DFT results

HSE06 hybrid DFT predicts that Mn2HfS6 (space group No. 164) has a largest atomic spin magnetic moment of 3.543 Bohr magnetons.
HISS gives Ga2Tl2S3Te (space group No. 156) a computed minimum direct band gap of 0.924 eV.
HSE06 hybrid DFT gives PbCs2ClI3Br2 (space group No. 42) a highest Γ-point phonon frequency of the simulation cell of 232.8 cm⁻¹.
HSE06 hybrid DFT gives InGa3AlN5 (space group Imm2) a computed minimum direct band gap of 2.418 eV.